Relaxed structures from a DFT study of SiH3N(CH3)2 adsorbed on Si-terminated TaSi2(10-12) precovered with 11.8 Si per nm²

They can include metastable forms and reference structures, such as a clean host or a free molecule. Learned potentials proposed many of the starting structures, and made any amorphous part.

A slab (C2H9NSi79Ta27), relaxed in rev-vdW-DF2 with the first 45 atoms held:
118
Lattice="14.3049 0 0 -4.6427 10.6756 0 0 0 27.5" pbc="T T F"
Si 10.787 1.638 6
Si 6.519 2.264 6.038
Si -0.298 5.197 6
Si 9.74 5.822 6.038
Si 2.923 8.755 6
Si -1.344 9.381 6.038
Si 13.721 0.529 6.488
Si 2.636 4.087 6.488
Si 5.857 7.646 6.488
Ta 8.317 0.564 6.88
Si 4.068 1.101 6.86
Ta 11.538 4.123 6.88
Si 7.289 4.66 6.86
Ta 0.454 7.681 6.88
Si 10.509 8.218 6.86
Ta 0.257 3.004 7.31
Ta 3.478 6.563 7.31
Ta 6.698 10.121 7.31
Ta 1.67 0.107 7.74
Ta 4.891 3.665 7.74
Ta 8.112 7.224 7.74
Si 9.069 3.049 7.759
Si -2.015 6.607 7.759
Si 1.205 10.166 7.759
Si 12.182 1.921 8.132
Si 1.098 5.48 8.132
Si 4.319 9.038 8.132
Si 6.761 2.045 8.581
Si 2.493 2.671 8.62
Si 9.981 5.604 8.581
Si 5.714 6.229 8.62
Si -1.103 9.162 8.581
Si 8.935 9.788 8.62
Si 9.695 0.936 9.069
Si -1.389 4.494 9.069
Si 1.831 8.053 9.069
Si 0.042 1.508 9.442
Si 3.263 5.067 9.442
Si 6.483 8.625 9.442
Ta 4.291 0.971 9.461
Ta 7.512 4.53 9.461
Ta 10.733 8.088 9.461
Ta 10.536 3.411 9.891
Ta -0.548 6.97 9.891
Ta 2.672 10.528 9.891
Si 5.048 3.469 10.302
Ta 0.859 4.081 10.347
Si 8.242 7.005 10.286
Ta 4.081 7.635 10.333
Si -2.829 10.558 10.289
Ta 11.936 0.519 10.358
Si 8.181 2.298 10.714
Si 11.386 5.867 10.669
Si 0.302 9.407 10.694
Si 5.971 6.019 11.137
Si 9.189 9.601 11.138
Si 2.748 2.478 11.154
Si 12.788 3.105 11.195
Si 4.904 10.141 11.18
Si 1.688 6.64 11.283
Si 5.687 1.352 11.627
Si 8.891 4.882 11.637
Si -2.154 8.422 11.662
Ta 3.551 4.95 12.026
Ta 0.311 1.403 12.053
Si 10.369 1.934 12.145
Si -0.738 5.494 12.114
Ta 6.772 8.491 12.099
Si 2.47 9.005 12.097
Ta 9.717 7.371 12.336
Ta 3.226 0.231 12.383
Ta 6.51 3.805 12.407
Ta 11.1 4.495 12.847
Ta 7.856 0.888 12.934
Si 4.259 7.37 12.945
Si 12.116 0.291 13.023
Si 1.212 3.897 12.965
Ta 0.055 8.038 12.962
Si 4.202 2.652 13.232
Si 7.406 6.177 13.296
Si -3.696 9.719 13.252
Si 0.89 10.443 13.52
Si 12.849 2.645 13.648
Si 8.937 3.259 13.672
Si -2.439 6.863 13.696
Si 5.276 10.164 13.656
Si 1.836 1.672 14.181
Si 5.15 5.195 14.227
Si 0.208 5.755 14.443
Si 2.38 8.03 14.444
Si 8.491 8.676 14.358
Si 2.566 5.647 14.598
Si 9.353 6.314 14.729
Si 6.002 7.669 14.715
Si 13.89 0.487 14.786
Si -1.378 9.75 14.751
Si 6.929 3.087 14.895
Si -1.726 4.398 15.166
Si 6.812 0.801 15.4
Si 3.523 2.746 15.497
Si 3.798 9.736 15.539
Si 10.17 4.249 15.589
Si -1.234 7.54 15.568
Si 4.537 0.655 15.953
Si 4 4.903 16.375
H -0.054 8.913 17.732
H -2.6 9.934 17.687
N 4.477 0.365 17.916
H 1.523 9.746 17.902
H 2.176 1.706 18.133
C 0.477 9.728 18.246
H 6.257 1.468 18.283
Si 2.711 0.354 18.429
H 4.757 2.437 18.358
C 5.208 1.468 18.615
H 0.454 9.563 19.334
H 5.17 1.31 19.704
H 2.759 0.092 19.895

A slab (C2H9NSi79Ta27), relaxed in rev-vdW-DF2 with the first 45 atoms held:
118
Lattice="14.3049 0 0 -4.6427 10.6756 0 0 0 27.5" pbc="T T F"
Si 10.787 1.638 6
Si 6.519 2.264 6.038
Si -0.298 5.197 6
Si 9.74 5.822 6.038
Si 2.923 8.755 6
Si -1.344 9.381 6.038
Si 13.721 0.529 6.488
Si 2.636 4.087 6.488
Si 5.857 7.646 6.488
Ta 8.317 0.564 6.88
Si 4.068 1.101 6.86
Ta 11.538 4.123 6.88
Si 7.289 4.66 6.86
Ta 0.454 7.681 6.88
Si 10.509 8.218 6.86
Ta 0.257 3.004 7.31
Ta 3.478 6.563 7.31
Ta 6.698 10.121 7.31
Ta 1.67 0.107 7.74
Ta 4.891 3.665 7.74
Ta 8.112 7.224 7.74
Si 9.069 3.049 7.759
Si -2.015 6.607 7.759
Si 1.205 10.166 7.759
Si 12.182 1.921 8.132
Si 1.098 5.48 8.132
Si 4.319 9.038 8.132
Si 6.761 2.045 8.581
Si 2.493 2.671 8.62
Si 9.981 5.604 8.581
Si 5.714 6.229 8.62
Si -1.103 9.162 8.581
Si 8.935 9.788 8.62
Si 9.695 0.936 9.069
Si -1.389 4.494 9.069
Si 1.831 8.053 9.069
Si 0.042 1.508 9.442
Si 3.263 5.067 9.442
Si 6.483 8.625 9.442
Ta 4.291 0.971 9.461
Ta 7.512 4.53 9.461
Ta 10.733 8.088 9.461
Ta 10.536 3.411 9.891
Ta -0.548 6.97 9.891
Ta 2.672 10.528 9.891
Si 5.048 3.469 10.302
Ta 0.859 4.081 10.347
Si 8.242 7.005 10.286
Ta 4.081 7.635 10.332
Si -2.829 10.558 10.289
Ta 11.936 0.519 10.357
Si 8.181 2.298 10.714
Si 11.386 5.867 10.669
Si 0.301 9.407 10.693
Si 5.971 6.019 11.137
Si 9.189 9.601 11.138
Si 2.748 2.478 11.154
Si 12.788 3.105 11.196
Si 4.904 10.141 11.18
Si 1.688 6.64 11.283
Si 5.687 1.352 11.627
Si 8.89 4.882 11.637
Si -2.155 8.422 11.662
Ta 3.55 4.95 12.025
Ta 0.311 1.403 12.053
Si 10.369 1.934 12.145
Si -0.739 5.494 12.113
Ta 6.773 8.491 12.098
Si 2.47 9.005 12.096
Ta 9.717 7.371 12.336
Ta 3.226 0.231 12.382
Ta 6.51 3.805 12.406
Ta 11.1 4.495 12.847
Ta 7.856 0.887 12.935
Si 4.26 7.37 12.945
Si 12.116 0.291 13.022
Si 1.212 3.897 12.965
Ta 0.055 8.038 12.962
Si 4.203 2.652 13.233
Si 7.406 6.177 13.296
Si -3.696 9.719 13.251
Si 0.888 10.444 13.52
Si 12.849 2.645 13.649
Si 8.936 3.259 13.672
Si -2.44 6.861 13.697
Si 5.277 10.164 13.656
Si 1.839 1.674 14.179
Si 5.151 5.196 14.226
Si 0.206 5.756 14.442
Si 2.379 8.034 14.444
Si 8.491 8.678 14.358
Si 2.565 5.649 14.594
Si 9.353 6.316 14.73
Si 6.002 7.67 14.714
Si -1.382 9.751 14.749
Si 13.891 0.491 14.785
Si 6.927 3.089 14.895
Si -1.727 4.399 15.165
Si 6.808 0.803 15.4
Si 3.523 2.75 15.498
Si 3.797 9.741 15.537
Si 10.169 4.249 15.589
Si -1.233 7.542 15.567
Si 4.533 0.655 15.952
Si 3.997 4.91 16.373
H 0.007 8.903 17.702
H -2.562 9.806 17.717
N 4.467 0.348 17.91
H 1.553 9.783 17.919
H 2.11 1.598 18.049
C 0.501 9.728 18.238
H 6.207 1.514 18.281
Si 2.698 0.285 18.411
H 4.672 2.423 18.378
C 5.161 1.469 18.619
H 0.458 9.547 19.324
H 5.134 1.295 19.706
H 2.749 0.094 19.889

A slab (C2H9NSi79Ta27), relaxed in rev-vdW-DF2 with the first 45 atoms held:
118
Lattice="14.3049 0 0 -4.6427 10.6756 0 0 0 27.5" pbc="T T F"
Si 10.787 1.638 6
Si 6.519 2.264 6.038
Si -0.298 5.197 6
Si 9.74 5.822 6.038
Si 2.923 8.755 6
Si -1.344 9.381 6.038
Si 13.721 0.529 6.488
Si 2.636 4.087 6.488
Si 5.857 7.646 6.488
Ta 8.317 0.564 6.88
Si 4.068 1.101 6.86
Ta 11.538 4.123 6.88
Si 7.289 4.66 6.86
Ta 0.454 7.681 6.88
Si 10.509 8.218 6.86
Ta 0.257 3.004 7.31
Ta 3.478 6.563 7.31
Ta 6.698 10.121 7.31
Ta 1.67 0.107 7.74
Ta 4.891 3.665 7.74
Ta 8.112 7.224 7.74
Si 9.069 3.049 7.759
Si -2.015 6.607 7.759
Si 1.205 10.166 7.759
Si 12.182 1.921 8.132
Si 1.098 5.48 8.132
Si 4.319 9.038 8.132
Si 6.761 2.045 8.581
Si 2.493 2.671 8.62
Si 9.981 5.604 8.581
Si 5.714 6.229 8.62
Si -1.103 9.162 8.581
Si 8.935 9.788 8.62
Si 9.695 0.936 9.069
Si -1.389 4.494 9.069
Si 1.831 8.053 9.069
Si 0.042 1.508 9.442
Si 3.263 5.067 9.442
Si 6.483 8.625 9.442
Ta 4.291 0.971 9.461
Ta 7.512 4.53 9.461
Ta 10.733 8.088 9.461
Ta 10.536 3.411 9.891
Ta -0.548 6.97 9.891
Ta 2.672 10.528 9.891
Si 5.047 3.468 10.303
Ta 0.86 4.08 10.348
Si 8.242 7.005 10.286
Ta 4.081 7.634 10.332
Si -2.829 10.558 10.289
Ta 11.936 0.519 10.357
Si 8.181 2.298 10.713
Si 11.386 5.867 10.669
Si 0.301 9.407 10.694
Si 5.971 6.019 11.136
Si 9.189 9.601 11.137
Si 2.75 2.478 11.154
Si 12.788 3.105 11.196
Si 4.904 10.141 11.179
Si 1.688 6.64 11.283
Si 5.686 1.353 11.627
Si 8.89 4.882 11.638
Si -2.155 8.422 11.662
Ta 3.551 4.948 12.026
Ta 0.311 1.403 12.053
Si 10.368 1.934 12.145
Si -0.739 5.494 12.112
Ta 6.772 8.492 12.098
Si 2.47 9.006 12.096
Ta 9.717 7.371 12.336
Ta 3.224 0.232 12.382
Ta 6.509 3.806 12.407
Ta 11.099 4.495 12.847
Ta 7.855 0.888 12.932
Si 4.261 7.371 12.944
Si 12.116 0.291 13.021
Si 1.214 3.895 12.967
Ta 0.054 8.039 12.964
Si 4.204 2.649 13.247
Si 7.406 6.179 13.296
Si -3.697 9.72 13.25
Si 0.888 10.446 13.521
Si 12.849 2.644 13.65
Si 8.934 3.259 13.671
Si -2.44 6.862 13.695
Si 5.276 10.166 13.655
Si 1.844 1.677 14.183
Si 5.152 5.2 14.223
Si 0.209 5.75 14.438
Si 2.383 8.04 14.444
Si 8.49 8.679 14.357
Si 2.568 5.657 14.588
Si 9.353 6.317 14.73
Si 6.003 7.671 14.716
Si -1.383 9.753 14.745
Si 13.89 0.492 14.784
Si 6.924 3.095 14.896
Si -1.729 4.4 15.166
Si 6.81 0.809 15.396
Si 3.528 2.742 15.524
Si 3.799 9.748 15.537
Si 10.166 4.249 15.588
Si -1.23 7.541 15.565
Si 4.542 0.64 15.966
Si 4.002 4.919 16.369
H 0.258 8.852 17.573
H -1.975 9.794 17.738
N 4.469 0.237 17.912
H 1.689 9.865 17.945
H 2.435 0.875 18.004
C 0.634 9.68 18.194
H 6.479 1.963 18.316
C -1.605 10.674 18.283
H 4.162 2.755 18.756
Si 5.141 1.649 18.872
H 0.543 9.411 19.257
H -1.688 10.495 19.366
H 5.23 1.133 20.269

A slab (C2H9NSi79Ta27), relaxed in rev-vdW-DF2 with the first 45 atoms held:
118
Lattice="14.3049 0 0 -4.6427 10.6756 0 0 0 27.5" pbc="T T F"
Si 10.787 1.638 6
Si 6.519 2.264 6.038
Si -0.298 5.197 6
Si 9.74 5.822 6.038
Si 2.923 8.755 6
Si -1.344 9.381 6.038
Si 13.721 0.529 6.488
Si 2.636 4.087 6.488
Si 5.857 7.646 6.488
Ta 8.317 0.564 6.88
Si 4.068 1.101 6.86
Ta 11.538 4.123 6.88
Si 7.289 4.66 6.86
Ta 0.454 7.681 6.88
Si 10.509 8.218 6.86
Ta 0.257 3.004 7.31
Ta 3.478 6.563 7.31
Ta 6.698 10.121 7.31
Ta 1.67 0.107 7.74
Ta 4.891 3.665 7.74
Ta 8.112 7.224 7.74
Si 9.069 3.049 7.759
Si -2.015 6.607 7.759
Si 1.205 10.166 7.759
Si 12.182 1.921 8.132
Si 1.098 5.48 8.132
Si 4.319 9.038 8.132
Si 6.761 2.045 8.581
Si 2.493 2.671 8.62
Si 9.981 5.604 8.581
Si 5.714 6.229 8.62
Si -1.103 9.162 8.581
Si 8.935 9.788 8.62
Si 9.695 0.936 9.069
Si -1.389 4.494 9.069
Si 1.831 8.053 9.069
Si 0.042 1.508 9.442
Si 3.263 5.067 9.442
Si 6.483 8.625 9.442
Ta 4.291 0.971 9.461
Ta 7.512 4.53 9.461
Ta 10.733 8.088 9.461
Ta 10.536 3.411 9.891
Ta -0.548 6.97 9.891
Ta 2.672 10.528 9.891
Si 5.048 3.468 10.303
Ta 0.86 4.081 10.349
Si 8.241 7.005 10.285
Ta 4.081 7.634 10.331
Si -2.828 10.558 10.289
Ta 11.936 0.519 10.357
Si 8.181 2.298 10.714
Si 11.386 5.867 10.668
Si 0.301 9.407 10.695
Si 5.971 6.018 11.137
Si 9.189 9.601 11.137
Si 2.748 2.478 11.155
Si 12.788 3.106 11.195
Si 4.905 10.141 11.178
Si 1.688 6.641 11.283
Si 5.687 1.351 11.629
Si 8.89 4.881 11.638
Si -2.154 8.421 11.661
Ta 3.55 4.949 12.026
Ta 0.311 1.403 12.052
Si 10.369 1.934 12.144
Si -0.739 5.495 12.116
Ta 6.773 8.491 12.097
Si 2.469 9.006 12.095
Ta 9.716 7.371 12.334
Ta 3.225 0.231 12.383
Ta 6.509 3.804 12.41
Ta 11.099 4.495 12.847
Ta 7.857 0.889 12.932
Si 4.264 7.371 12.94
Si 12.118 0.291 13.02
Si 1.211 3.898 12.967
Ta 0.055 8.04 12.966
Si 4.201 2.651 13.24
Si 7.406 6.177 13.296
Si -3.696 9.719 13.251
Si 0.89 10.447 13.526
Si 12.847 2.643 13.647
Si 8.937 3.258 13.673
Si -2.443 6.864 13.693
Si 5.279 10.167 13.651
Si 1.837 1.674 14.18
Si 5.148 5.201 14.227
Si 0.203 5.756 14.447
Si 2.391 8.036 14.438
Si 8.489 8.677 14.355
Si 2.562 5.651 14.59
Si 9.354 6.317 14.728
Si 6.004 7.672 14.713
Si -1.372 9.749 14.748
Si 13.89 0.486 14.784
Si 6.928 3.083 14.895
Si -1.727 4.395 15.165
Si 6.817 0.797 15.406
Si 3.517 2.746 15.509
Si 3.812 9.736 15.533
Si 10.169 4.25 15.587
Si -1.246 7.54 15.57
Si 4.539 0.649 15.959
Si 3.991 4.912 16.37
H 0.923 8.627 17.221
H -1.853 9.66 17.783
N 4.459 0.313 17.914
H 2.369 0.721 17.89
H 5.833 1.894 18.32
Si 0.988 9.623 18.32
C -1.593 10.615 18.261
H 4.111 2.339 18.47
H 2.316 10.256 18.497
C 4.849 1.548 18.665
H -1.696 10.525 19.352
H 0.474 9.074 19.607
H 4.886 1.338 19.746

A slab (C2H9NSi79Ta27), relaxed in rev-vdW-DF2 with the first 45 atoms held:
118
Lattice="14.3049 0 0 -4.6427 10.6756 0 0 0 27.5" pbc="T T F"
Si 10.787 1.638 6
Si 6.519 2.264 6.038
Si -0.298 5.197 6
Si 9.74 5.822 6.038
Si 2.923 8.755 6
Si -1.344 9.381 6.038
Si 13.721 0.529 6.488
Si 2.636 4.087 6.488
Si 5.857 7.646 6.488
Ta 8.317 0.564 6.88
Si 4.068 1.101 6.86
Ta 11.538 4.123 6.88
Si 7.289 4.66 6.86
Ta 0.454 7.681 6.88
Si 10.509 8.218 6.86
Ta 0.257 3.004 7.31
Ta 3.478 6.563 7.31
Ta 6.698 10.121 7.31
Ta 1.67 0.107 7.74
Ta 4.891 3.665 7.74
Ta 8.112 7.224 7.74
Si 9.069 3.049 7.759
Si -2.015 6.607 7.759
Si 1.205 10.166 7.759
Si 12.182 1.921 8.132
Si 1.098 5.48 8.132
Si 4.319 9.038 8.132
Si 6.761 2.045 8.581
Si 2.493 2.671 8.62
Si 9.981 5.604 8.581
Si 5.714 6.229 8.62
Si -1.103 9.162 8.581
Si 8.935 9.788 8.62
Si 9.695 0.936 9.069
Si -1.389 4.494 9.069
Si 1.831 8.053 9.069
Si 0.042 1.508 9.442
Si 3.263 5.067 9.442
Si 6.483 8.625 9.442
Ta 4.291 0.971 9.461
Ta 7.512 4.53 9.461
Ta 10.733 8.088 9.461
Ta 10.536 3.411 9.891
Ta -0.548 6.97 9.891
Ta 2.672 10.528 9.891
Si 5.044 3.463 10.305
Si 8.243 7.008 10.281
Ta 4.08 7.639 10.338
Si -2.83 10.554 10.284
Ta 11.937 0.518 10.357
Ta 0.862 4.079 10.36
Si 8.185 2.292 10.714
Si 11.389 5.863 10.669
Si 0.297 9.41 10.697
Si 5.973 6.026 11.132
Si 9.193 9.6 11.133
Si 2.749 2.474 11.157
Si 12.787 3.104 11.189
Si 4.903 10.141 11.172
Si 1.69 6.647 11.29
Si 5.68 1.349 11.626
Si 8.907 4.88 11.623
Si -2.145 8.411 11.66
Ta 0.305 1.39 12.049
Si 10.378 1.938 12.149
Ta 3.543 4.947 12.063
Si -0.747 5.492 12.109
Ta 6.771 8.494 12.108
Si 2.448 9.02 12.085
Ta 9.723 7.371 12.319
Ta 3.224 0.219 12.367
Ta 6.522 3.805 12.394
Ta 7.836 0.897 12.946
Ta 11.104 4.496 12.858
Si 4.266 7.403 12.942
Si 12.146 0.292 13.016
Si 1.175 3.855 12.99
Ta 0.059 8.034 12.956
Si -3.674 9.715 13.236
Si 4.218 2.64 13.252
Si 7.462 6.182 13.275
Si 12.863 2.65 13.637
Si 5.295 10.235 13.636
Si 0.87 10.444 13.568
Si 8.931 3.267 13.659
Si -2.455 6.88 13.701
Si 5.259 5.314 14.13
Si 1.863 1.641 14.177
Si 8.524 8.694 14.339
Si 2.392 5.787 14.444
Si 0.07 5.731 14.452
Si 2.426 8.149 14.454
Si 9.366 6.357 14.742
Si 6.055 7.685 14.698
Si 13.909 0.474 14.795
Si 6.907 2.997 14.833
Si -1.241 9.82 14.787
Si -1.759 4.317 15.226
Si 6.721 0.766 15.423
Si 3.699 2.308 15.548
Si 3.829 9.871 15.507
Si 10.12 4.264 15.58
Si -1.242 7.593 15.558
Si 3.827 4.595 15.834
Si 4.632 0.351 16.547
H 6.755 5.643 17.136
H 4.559 7.236 17.068
H 2.853 6.895 17.489
N 4.16 5.219 17.657
C 3.899 6.694 17.762
H 6.07 3.395 18.021
Si 5.92 4.869 18.086
H 2.199 4.668 18.273
H 3.442 3.405 18.526
C 3.238 4.483 18.581
H 4.084 7.028 18.795
H 6.044 5.375 19.485
H 3.384 4.842 19.611
